{"compound": "MgF2(110) surface", "system": "ligand transfer F* + Zn(CH3)2 → CH3* + ZnF(CH3), which hands CH3 to a top Mg atom (originally bonded to 5 F), 1.58 nm² cell", "method": "r2SCAN+rVV10", "remark": "the ligand ends on another atom", "C···Mg distance in the product between the atoms meant to bond [Å]": 3.80}